| compound | space group | case | theory | vacuum work function [eV] |
|---|---|---|---|---|
| ScBC | - | (11-20) film, about 7 Å thick, with Hf for the outermost Sc | DFT (PBEsol) | 4.00 |
| zirconium pentatelluride | Cmcm | two-dimensional crystal, 1L | DFT-LDA | 4.67 |